a-InGaZnO (In:Ga:Zn = 2:3:1), O atom (bonded to 1 In and 2 Ga; 2.60 Å from the defect) at interstitial H (charge -1; as H on metal; nearest metals Ga at 1.6 Å, In at 2.2 Å, Ga at 3.0 Å, Zn at 3.0 Å and Ga at 3.3 Å)
functional: r2SCAN
remark: such values missed their lab check; a learned potential made the glass; usually not the lowest form at this charge; includes a lasting rearrangement of the glass
C_Q(¹⁷O): 5.65 MHz
EFG asymmetry parameter η: 0.40

Si, vacancy neighboring a Li interstitial, charge +1, spin 1, about Cs symmetry, nucleus: Si with 4 Si at 2.36 to 2.37 Å, 3.68 Å from the atom with the most spin, mean of 2 alike
functional: PBEsol on HSE06 geometries
local spin population from Voronoi analysis: 0.032 electrons

amorphous-phase InGaZnO4, Zn atom (bonded to 4 O; 3.32 Å from the defect) at interstitial H (charge -1; as H on metal; nearest metals Zn at 1.7 Å, Zn at 1.7 Å, Zn at 2.6 Å, Zn at 2.8 Å and Zn at 3.3 Å)
functional: r2SCAN
remark: such values missed their lab check; a learned potential made the glass; usually not the lowest form at this charge; includes a lasting rearrangement of the glass
nuclear quadrupole coupling constant C_Q of ⁶⁷Zn: 20.5 MHz
EFG asymmetry parameter η: 0.82

hexagonal ZnO (P63mc) in which Sb substitutes for 2.08% of the Zn (dopant concentration 8.8×10²⁰ cm⁻³), periodic doping, neutral charge state, lattice vectors held at pristine r2SCAN values, 3m symmetry at the dopant, SOC off
functional: HSE06 on r2SCAN geometries
remark: not checked against measurements; another form is close in energy, and other methods may prefer it
electron Fermi energy (EF − Ec) with the donors replaced by host atoms and their electrons compensated by jellium: 1.038 eV

zinc-blende GeSi, Ca replacing Si, ordered supercell, defect charge -2, Ca displaced from the lattice site after relaxation, defect density 1e20 cm^-3, excluding scattering by free carriers
functional: r2SCAN + T-matrix and Boltzmann transport
remark: this method missed its lab check on dopants that give free carriers; the real, disordered material conducts heat much less well
κ_lat(200 K): 43.6 W/m·K
κ_lat(400 K): 26.6 W/m·K
κ_lat(600 K): 20.6 W/m·K

ligand dissociation AlH(N(CH3)3)* → AlH* + N(CH3)3* on the Al/Sc-terminated (111) facet of Al3Sc
functional: r2SCAN+rVV10//rev-vdW-DF2
remark: the same calculation in rev-vdW-DF2 missed its lab check
activation energy from the adsorbed reactant: 0.62 eV

CuAu-ordered GaAlAs2 (P-4m2), Au on Al's site, an ordered alloy
functional: r2SCAN with HSE06 band edges
zero-phonon line for hole capture in charge state -2: 1.06 eV
E_rel (h⁺ capture at q = -2): 0.10 eV
FWHM at room temperature of the luminescence from hole capture by a centre of charge -2: 0.17 eV

4H-SiC(0001) with one Si–H bond at every outermost Si atom, band of the bend of SiH bonded to three C (10 modes per cell) at the reacting site before the step Si-H* + HfCl4 → Si-HfCl3* + HCl, simulation cell of 1.0 nm²
functional: rev-vdW-DF2
intensity-weighted band centre (harmonic): 754 cm^-1

Ba2Cu3P4 (Ibam), r2SCAN structure, axes c < a < b
functional: PBEsol + Boltzmann transport with a constant mean free path
remark: the same calculation in r2SCAN missed its lab check
initial slope dρ_H/dB of the ordinary Hall resistivity for B ∥ a at 295 K (negative if electron-like): 9.10 ×10⁻¹⁰ m³/C
normal Hall coefficient at 295 K (low field along b, negative for n-type conduction): 8.34 ×10⁻¹⁰ m³/C
ordinary weak-field Hall coefficient at 295 K with the field along the c axis (negative for electron-like carriers): 10.5 ×10⁻¹⁰ m³/C
ordinary ⟨RH⟩ (295 K, B → 0, orientation average): 9.32 ×10⁻¹⁰ m³/C

h-BN (P63/mmc), Re on B's site
functional: r2SCAN+rVV10
remark: this charge state isn't settled
nearest-neighbour Re–N distance, charge state -2: 2.05 Å
displacement of Re from the lattice site in charge state -2: 1.48 Å

Cd1 S1 (F-43m), three-layer (111) twin lamella, upper and lower faces combined
functional: r2SCAN
remark: not checked against measurements
planar fault energy: -11.6 mJ/m²
unrelaxed fault energy: -11.6 mJ/m²

amorphous Al2O3 surface bearing 7.2 OH groups per nm², reaction MoCl5 → MoCl4* + Cl* at a full inhibitor layer of iodoethane (bound by EtI + H* → C2H5* + HI; 4.5 per nm²), less one molecule per cell,, supercell area of 1.11 nm²
functional: r2SCAN+rVV10
remark: not checked against measurements; a higher saddle may lie on the way; an unconfirmed saddle; one patch of a glass that a learned potential made; the slab has a lower form
apparent barrier (transition state vs. separated reactants): -0.33 eV
activation barrier from the adsorbed state: 0.39 eV
change in transition-state energy due to the inhibitor (inhibited − uninhibited, most favorable site on each): 1.43 eV

atomic Cl adsorbed on hydroxylated bixbyite Y2O3(111), with 3.1 bridging OH per nm², coverage of 0.52 nm⁻²
functional: rev-vdW-DF2//r2SCAN+rVV10
remark: not checked against measurements; the gap nearly closes, so it's sensitive to the cell and method
adsorption energy E_ads (negative = exothermic): -2.36 eV
energy of adsorption from half an isolated Cl2 molecule: -0.95 eV

amorphous TiO2 with 4.1 OH per nm², reaction O-H* + Ru(tmm)(CO)3 → O-Ru(CO)3(tmm·H)* (Ru(tmm)(CO)3 = tricarbonyl(trimethylenemethane)ruthenium) at a full inhibitor layer of acetic acid (bound by AcOH + OH* → C2H3O2* + H2O; 4.1 per nm²), less one molecule per cell,, 1.46 nm² cell, gas at 10 Pa
functional: transition-state theory on rev-vdW-DF2//r2SCAN+rVV10
remark: not checked against measurements; one patch of a glass that a learned potential made; the product can fall back, so it assumes a further step that takes 1 s; with estimated vibrations
base-10 logarithm of the per-site net rate in s⁻¹ at 150 °C, assuming no competing reactions: -5.9
base-10 logarithm of the per-site net rate in s⁻¹ at 250 °C, assuming no competing reactions: -6.8
base-10 logarithm of the per-site net rate in s⁻¹ at 350 °C, assuming no competing reactions: -7.9

single gas-phase pair of neutral N and Rb atoms, lowest-lying state found, unrestricted orbitals
functional: scalar-relativistic r2SCAN
N↑ − N↓ at 0.15 Å separation: 2
N↑ − N↓ at 0.2 Å separation: 2
N↑ − N↓ at 0.25 Å separation: 2
N↑ − N↓ at 0.4 Å separation: 2
N↑ − N↓ at 0.45 Å separation: 2
N↑ − N↓ at 0.5 Å separation: 0.00

clean Cu(111), reaction [CH3S]* + Hf(NMe2)4 → NMe2* + [CH3S]Hf(NMe2)3 (Hf(NMe2)4 = tetrakis(dimethylamido)hafnium) at a full inhibitor layer of methanethiol (bound by MeSH → CH3S* + ½ H2; 6.1 per nm²), less one molecule per cell,, supercell area of 1.48 nm²
functional: optB88-vdW//r2SCAN+rVV10
remark: not checked against measurements
apparent barrier (transition state vs. separated reactants): -0.02 eV
activation barrier from the adsorbed state: 0.62 eV
reaction energy before product desorption, relative to the separated reactants: -0.30 eV
reaction energy from the separated reactants to the separated products: 1.00 eV